Simulation summary

formula	case	theory	remark	net number of Mo atoms deposited per unit area per cycle at 300 °C [atoms/nm²]
thermal atomic layer deposition of Mo on Mo(321) from MoO2I2 and H2, with MoO2I2 dosed first	doses: 10 Pa for 2 s then 100 Pa for 10 s, with 5 s purges	a mean-field microkinetic model on rev-vdW-DF2 (worse than guessing on published processes)	this model missed its lab check; every site acts as a step edge in the model; saturation is unsure, as dense layers rebuild the surface; no growth of Mo, with solid MoO2 favoured; that may be false, as this functional puts deposition too far uphill; the precursor alone deposits more if its residues can form a compound	0.0053